DFT results

PBEsol gives Cr on W's site at the 1/2⟨111⟩ screw dislocation in W [Im-3m] (Burgers vector 1/2⟨111⟩, line along ⟨111⟩, one defect per 8.2 Å of line) a distance from Cr to its nearest atom (at the core) of 2.61 Å, a Löwdin charge of Cr (at the core) of 0.33 e, a distance of its best site from the core's centre of 1.5 Å and an excess Voronoi volume of its best site in the clean core of 3.4 %.